Computed values

Task: estimate the PBEsol ΔSCF on r2SCAN geometries result for In-site Ga neighboring In-site Mo in bixbyite In₂O₃ (charge +3, on the In site with 6 O at 2.13 to 2.23 Å, atom: Mo with 6 O at 1.81 to 2.17 Å, part of the defect) (remark: such values missed their lab check, which had only other elements; less sure, as charge may have moved towards the hole).
Answer: Mo 3d core-level shift with respect to Mo_In in the +3 charge state -0.08 eV